First-principles data

[r²SCAN] monoclinic HfZrTiN3 (C2), point defect C_N (site 3 of 3), substituted fraction x = 1/15: ΔE_sub = 1.47 eV
[GGA-PBEsol] NiTe2, slab model of the (10-10) surface, about 10 Å thick, with chlorine in place of the outermost tellurium: density of states within about 0.2 eV of the Fermi energy = 0.535 states/eV per atom
[rev-vdW-DF2] rhombohedral CdSiCl6 (R3) (remark: doubtful): hole conductivity effective mass (directional harmonic mean) = 2.801 mₑ
[optB88-vdW] bcc Nb: density of states within about 0.4 eV of the Fermi energy = 1.377 states/eV per atom